When a surface Al atom (bonded to 5 O, and to O of the adsorbate; 2.0 Å below the adsorbate-free surface's top heavy atom) beside intact adsorbed SiMe3(OH) on amorphous Al2O3 with 7.2 OH groups/nm² (θ = 0.90 nm⁻²) is calculated with r2SCAN ΔSCF on r2SCAN+rVV10 geometries (remark: its lab check passed, but had no case like this; one small patch, and a learned potential made the glass; the surface is metastable, as it has a lower form; its calibration, in a metal, may not carry over), the Al 2p3/2 XPS peak position on a binding-energy scale zeroed at the adsorbate-free surface's vacuum level and calibrated with one measured line is 79.99 eV.